Computed values

With PBE0-D3(BJ)//ωB97X-D3(BJ), we obtain for the gas-phase dissociative ionization e⁻ + HfCl(OMe)2 → Hf(OMe)2⁺ + Cl + 2 e⁻ (remark: not checked against measurements) a thermochemical threshold energy at 0 K of 11.23 eV.

Calculations on a Pca2_1 Hf0.5Zr0.5O2 (001) slab in vacuum (6 cation layers) (polar axis along c, alternating Hf and Zr planes, 3 H2O adsorbed on each surface and 1 H⁺ transferred from the positive to the negative surface per 26 Å² cell) with r²SCAN+rVV10 (remark: not checked against measurements; some molecules are loosely bound and turn easily; sensitive to the arrangement of H) yield a vacuum level at the polarization's positive face minus that at its negative face of 0.93 eV.

With ωB97M-V/SMD//B3LYP-D4, we obtain for the wet-etch step in which aqueous HF cleaves the Ge-H bond of SiGe (modeled as the cluster Ge(SiH3)2(OH)-H) (extra explicit waters: 3, etchant: 1 M, mechanism: associative) (remark: this method missed its lab check; ωB97M-V's barriers for Ge and SiGe are far above those from measured etch rates) a Gibbs energy barrier at 25 °C (largest rise from the reactants or any minimum reached first) of 125.9 kJ/mol, a log10 of the Eyring rate per bond in s⁻¹ (25 °C, 1 mol/L of etchant) of -9.3 and a log10 of the second-order Eyring rate constant per bond in L mol⁻¹ s⁻¹ (25 °C, dilute limit) of -9.3.

With B3LYP-D4/C-PCM, we obtain for the aqueous cleavage of the Si-N bond of Si(CH3)(OH)2-NHSiH3 (a cluster model of SiCN) by H3PO4 (3 further explicit waters, etchant at 1 mol/L, associative path) (remark: this method missed its lab check; ωB97M-V's Si-N barriers are far below those from measured etch rates) a Gibbs energy rise at 25 °C (between the two points that set ωB97M-V's barrier) of 41.9 kJ/mol.

Calculations on the F_O defect in amorphous InGaZnO4 with a low mass density of 5.24 g cm⁻³ (O site originally coordinated by two Ga (1.80, 1.87 Å) and one Zn (1.95 Å), Fermi level at the CBM, referenced to ½F2 and ½O2) with HSE06 (remark: a learned potential made the glass; not checked against measurements; one site in one model) yield a formation energy (charge +1) of -0.63 eV.

Calculations on a freestanding anatase-phase (I41/amd) TiO2 nanosheet with (112) faces and 6 cation layers (HCl uptake: 1 per 29 Å² per face) with r²SCAN+rVV10 (remark: not checked against measurements) yield a change from the bulk in the spacing between cation layers 1 and 2 (counted from the surface, mean of both faces) of -1.5 %, a change from the bulk in the spacing between cation layers 2 and 3 (counted from the surface, mean of both faces) of 0.3 % and a change from the bulk in the spacing between cation layers 3 and 4 (counted from the surface, mean of both faces) of -0.4 %.

With harmonic transition-state theory on r²SCAN+rVV10//rev-vdW-DF2, we obtain for the reaction Mo(CO)2* → Mo(CO)* + CO* on Si-terminated hexagonal MoSi2(10-11) (remark: the same calculation in rev-vdW-DF2 missed its lab check on barriers; the surface itself rearranges; only an estimate, as no saddle converged) a log10 of the forward rate constant in s⁻¹ (200 °C) of 4.0, a log10 of the forward rate constant in s⁻¹ (300 °C) of 5.5 and a log10 of the forward rate constant in s⁻¹ (400 °C) of 6.6.

Calculations on a freestanding 0.78-nm-thick (110)-oriented thin film of cubic Mo3Si (trimolybdenum silicide) (No. 223) (9 atomic planes, both outermost planes Si, [1-10] transport at 300 K) with PBEsol on rescaled r²SCAN geometries (remark: not checked against measurements) yield a ballistic conductance per width (Fermi level shifted by -0.2 eV) of 4.78 G₀/nm, a ballistic conductance per width (Fermi level shifted by -0.1 eV) of 5.75 G₀/nm, a ballistic conductance per width (Fermi level shifted by +0.1 eV) of 4.78 G₀/nm and a ballistic conductance per width (Fermi level shifted by +0.2 eV) of 5.13 G₀/nm.